Calculated properties

- WCrO₃ (space group R3̄c): LDA+U density of states within about 0.2 eV of the Fermi level 0.531 states/eV per atom, spin polarisation near the Fermi level 7.52 %, largest spin moment on one atom 4.089 μB
- Sc2Pt3Pd3 (space group Pmmm): LDA (VWN) calculated band gap 0.00 eV